r2SCAN run on LiGaO2 [Pna21], Mn substituting for Li, 1 in 8 (remark: doubtful: the moment doesn't fit the electron count, so bands are partly filled on this k-mesh) finished: net spin moment of the cell = 5.037 μB, largest spin moment on one atom = 4.468 μB
LDA run on trigonal magnesium cadmium zinc oxide MgCdZnO3 [P3m1], substitutional N on the O site (N_O) (next to 3 Cd and 1 Mg), 1 out of 18 finished: net spin moment of the cell = 1.04 μB, largest spin moment on one atom = 0.719 μB
PBE0 run on rhombohedral lanthanum bismuth iron oxide LaBi2FeO6 [R3], substitutional Pb on the Bi site (Pb_Bi) (6-fold site), 1 out of 8 finished: net spin moment of the cell = 19 μB, largest spin moment on one atom = 4.202 μB
PBEsol run on cubic lithium sulphide, substitutional Ni on the Li site (Ni_Li), 1 out of 32 finished: net spin moment of the cell = 1 μB, largest spin moment on one atom = 0.843 μB
PBEsol run on trigonal Mg3S5SeZn3 [P3m1], substitutional Ga on the Zn site (Ga_Zn) (site 1 of 3), 1 out of 12 (remark: doubtful: the moment doesn't fit the electron count, so bands are partly filled on this k-mesh) finished: net spin moment of the cell = 0.757 μB, largest spin moment on one atom = 0.143 μB
LDA run on rhombohedral magnesium zinc oxide MgZn4O5 [R3m], neutral vacancy on the Zn sublattice (V_Zn) (site 2 of 4), 30 atoms/cell (remark: doubtful: the moment doesn't fit the electron count, so bands are partly filled on this k-mesh) finished: net spin moment of the cell = 1.89 μB, largest spin moment on one atom = 0.378 μB
PBE+U run on rhombohedral magnesium zinc oxide Mg2Zn3O5 [R3m], substitutional Mn on the Zn site (Mn_Zn) (site 3 of 3), dopant: Mn, 11.1% finished: net spin moment of the cell = 5 μB, largest spin moment on one atom = 4.601 μB
BLYP run on monoclinic GeN4Si2 [Pm], substitutional C on the N site (C_N) (site 2 of 8), dopant: C, 12.5% (remark: doubtful) finished: net spin moment of the cell = 0.111 μB, largest spin moment on one atom = 0.052 μB
r2SCAN run on rhombohedral CdPbSeTe [R3m], neutral Pb-on-Te antisite (Pb_Te), 28 atoms/cell (remark: doubtful: the moment doesn't fit the electron count, so bands are partly filled on this k-mesh) finished: net spin moment of the cell = 0.822 μB, largest spin moment on one atom = 0.147 μB
LDA run on MnNiTi2O6 [R3], neutral Ni-on-Mn antisite, 40-atom cell finished: net spin moment of the cell = 9 μB, largest spin moment on one atom = 4.114 μB
r2SCAN+D3(BJ) run on α-beryllium chloride [Ibam], neutral vacancy on the Be sublattice (V_Be), 30 atoms/cell finished: net spin moment of the cell = 2 μB, largest spin moment on one atom = 0.398 μB
r2SCAN run on monoclinic manganese oxide Mn5O8 [C2/m], neutral interstitial O (O_i), 26 atoms/cell (remark: doubtful: this method may have relaxed the cell to another structure than the given one) finished: net spin moment of the cell = 2 μB, largest spin moment on one atom = 3.799 μB
PBEsol run on cubic cesium silver yttrium bromide Cs2AgYBr6 [Fm-3m], neutral vacancy on the Br sublattice (V_Br), 30 atoms/cell finished: net spin moment of the cell = 1 μB, largest spin moment on one atom = 0.225 μB
LDA run on trigonal Mo4S2Se3Te3 [P3m1], neutral vacancy on the S sublattice (V_S) (site 2 of 2), 36 atoms/cell finished: net spin moment of the cell = 0.000 μB, largest spin moment on one atom = 0.000 μB
PW91 run on Sc2CSe [R3m], neutral Sc vacancy (3-fold site), 28-atom cell (remark: doubtful: the moment doesn't fit the electron count, so bands are partly filled on this k-mesh) finished: net spin moment of the cell = 1.296 μB, largest spin moment on one atom = 0.262 μB
PBEsol run on rhombohedral indium gallium oxide InGaO3 [R3c], substitutional Zn on the Ga site (Zn_Ga), dopant: Zn, 25% finished: net spin moment of the cell = 1 μB, largest spin moment on one atom = 0.147 μB